DFT results

DFT (r2SCAN) predicts that a (1 0 0) slab of pyrite-type IrO2 (terminated by O over Ir) has a half the trace of the surface stress tensor (tensile positive) of -0.1 N/m.

r2SCAN+rVV10 with HSE06 band edges predicts that S_i in molybdenite (MoS2) (space group No. 194) (in the growth limit that most favours this defect) (remark: further charges may be stable) has a defect formation energy at mid-gap of 3.03 eV.

r2SCAN with HSE06 band edges gives Zn_N in tetragonal Ba2ZnN2 (space group No. 139) (remark: further charges may be stable) a triple donor level (+3/+2) above Ev of 0.62 eV, a triple donor level (+3/+2) below Ec of 0.66 eV, a double donor level (+2/+1) above Ev of 0.86 eV and a double donor level (+2/+1) below Ec of 0.42 eV.

hybrid DFT (HSE06) gives the P_Te-Cl_Te complex in cubic CdTe (remark: the host may rearrange around Cl_Te–P_Te(+2)) a transition level (+2/0) above Ev of 0.01 eV and a transition level (+2/0) below Ec of 1.50 eV.